DFT results

With r²SCAN on r²SCAN+rVV10 geometries, we obtain for a Br atom (bonded to 2 La of the surface; accepting an H bond from O) of reacted HBr (split into Br (on La) and H (on O)) on hexagonal La$_{2}$O$_{3}$ with a bare (0001) surface (coverage 0.83 per nm²) (remark: other products may be lower; a little less sure, as it converged slowly) a Bader charge of Br with the core hole (hole charge included) of 0.03 e and an adsorbate Bader electron gain in the core-hole state (overstates charge transfer) of 0.20. With r2SCAN meta-GGA, we obtain for Br trapped at a vacancy of Al in Ni2Al3 (P-3m1) (the lowest of the inequivalent Al sites, Br next to 5 Ni and 3 Al) a partial charge on bromine from Bader analysis of -0.62 e and a QTAIM atomic basin volume of Br of 21.2 Å3.